Crystal	Symmetry	Functional	DOS(E_F) [per eV per atom]
tetragonal MgPd2In2	P4/mbm	DFT-r2SCAN	0.21